We ran r2SCAN+D3(BJ) on Cs6GaBAs4 (C2) (remark: doubtful: it includes the strain energy of another functional's geometry) and found that its enthalpy of mixing ΔH_mix from the C2/c end members Cs3BAs2 and Cs3GaAs2 is 6.758 meV per atom.